Computed values

Q: What does RPBE give for a Si dangling bond (backed by three Si, a centre of the Pb family) near the interface of Si(110) surface covered with SiO2 (0.9 Å into the Si from interface 1, total charge 0, reaction: Si• + NH3 → Si-NH2 + H) (remark: one path at one site in one model; the released atom ends up bonded, not free; an end point may not be fully relaxed; more than one step, with one saddle converged; the path dips below its start; not checked against measurements)?
A: The forward barrier is 0.63 eV.

Task: estimate the PBE0-D3(BJ)/SMD//B3LYP-D4 result for the aqueous oxidation of the Ge-Ge bond of Ge(GeH3)2F-GeH3 (a cluster model of germanium) by HO2⁻ (3 further explicit waters, etchant at 1 mol/L, multistep oxidation) (remark: this method missed its lab check; ωB97M-V's barriers for Ge and SiGe are far above those from measured etch rates).
Answer: Gibbs energy barrier at 25 °C (largest rise from the reactants or any minimum reached first) 64.8 kJ/mol and log10 of the Eyring rate per bond in s⁻¹ (25 °C, 1 mol/L of etchant) 1.4

Task: estimate the transition-state theory on rev-vdW-DF2//r2SCAN+rVV10 result for the reaction O-H* + MoO2Cl2 → O-MoO2Cl* + HCl at a full inhibitor layer of butylamine (bound by BuNH2 + OH* → C4H10N* + H2O; 3.6 per nm²) on a-Al2O3 (7.2 OH/nm²) (1.11 nm² supercell, gas pressure 10 Pa) (remark: not checked against measurements; an unconfirmed saddle; one patch of a glass that a learned potential made; the separated products may be too high; the slab has a lower form; with estimated vibrations).
Answer: log10 of the net rate per site in s⁻¹, ignoring competing reactions (250 °C) 0.7, log10 of the net rate per site in s⁻¹, ignoring competing reactions (400 °C) 0.4 and log10 of the net rate per site in s⁻¹, ignoring competing reactions (550 °C) 0.2

Task: estimate the DFT (PBEsol) result for charge-compensated Be-doped tetragonal HfO2 (P42/nmc) with Be on 3.12% of cation sites and vacancies on 1.56% of O sites (in-plane lattice fixed to the polar phase's (111) plane at +2% biaxial strain, most stable orientation of this phase, one Hf31BeO63 special quasirandom structure) (remark: not checked against measurements; the tetragonal cell is distorted, and is tetragonal only on average).
Answer: calculated band gap (counting any defect levels) 4.34 eV

Task: estimate the r2SCAN + defect scattering theory result for a substitutional Zn impurity in gold [#225] (remark: spin-orbit coupling would change it).
Answer: residual resistivity in the dilute limit 0.733 μΩ cm per at.%

Q: What does ωB97X-D3(BJ) give for the pre-reaction complex of the gas-phase protolysis WCl6 + N2H4 → W(NH2NH)Cl5 + HCl (spin singlet)?
A: The H-Cl distance (bond that the reaction forms) is 2.32 Å and the H-Cl Mayer bond order (bond that the reaction forms) is 0.03.

Task: estimate the rev-vdW-DF2 on r2SCAN+rVV10 geometries result for the reaction Si-O + HBr → Si-Br + H-O of one molecule with one Si-O bond in phosphosilicate glass with one P to eight Si (modelled as Si32P4O74) (at one 1.63 Å bond picked for a low transition state, with the attacked Si bonded to 4 O, and the leaving O to 2 Si at an angle of 126° to the bond) (remark: not checked against measurements; the glass is a bond-switching model).
Answer: energy of the molecule beside the bond before it reacts (relative to the free gas and the empty glass) -0.32 eV

Q: What does HSE06 on r2SCAN geometries give for an O atom (bonded to 2 Ga and 1 Zn at 1.86 to 2.03 Å) in amorphous InGaZnO4 of low density (4.75 g/cm³) (defect-free, quenched sample 3) (remark: such values missed their lab check; a learned potential made the glass)?
A: The quadrupole coupling C_Q of ¹⁷O is 5.88 MHz.

Task: estimate the DFT (r2SCAN) result for Si-site Rh in 4H-silicon carbide [#186] (most stable geometry for each charge state) (remark: not checked against measurements).
Answer: relaxation volume (charge +1, Fermi level at the valence band top) 4.5 Å³, relaxation volume (charge +1, Fermi level at the conduction band bottom) 4.8 Å³, slope of the formation energy with tensile biaxial strain in the (001) plane (charge +1, Fermi level at the valence band top) -146 meV/% and slope of the formation energy with tensile strain under uniaxial stress along [100] (charge +1, Fermi level at the valence band top) -59 meV/%

Q: What does optB88-vdW//PBE0-D3(BJ) give for the gas-phase reaction Pt(CH3)3Cp → Pt(CH3)2Cp + CH3 (remark: not checked against measurements)?
A: The reaction enthalpy at 298 K is 213.5 kJ/mol.

Q: What does PBEsol + Boltzmann transport with a constant mean free path give for LuPtSn [#189] (after r2SCAN structural relaxation) (remark: the same calculation in r2SCAN missed its lab check; so anisotropic that a polycrystal's value can lie far from the mean)?
A: The ordinary weak-field Hall coefficient at 295 K (negative if electron-like) (field along a) is 3.15 ×10⁻¹⁰ m³/C, the ordinary weak-field Hall coefficient at 295 K (negative if electron-like) (field along c) is 25.5 ×10⁻¹⁰ m³/C and the ordinary weak-field Hall coefficient at 295 K (negative if electron-like) (averaged over directions) is 10.6 ×10⁻¹⁰ m³/C.

Task: estimate the B2GP-PLYP-D3(BJ)//ωB97X-D3(BJ) result for the gas-phase ion-pair formation e⁻ + GeFI3 → GeFI2⁺ + I⁻ + e⁻ (remark: not checked against measurements).
Answer: thermochemical threshold energy at 0 K 7.54 eV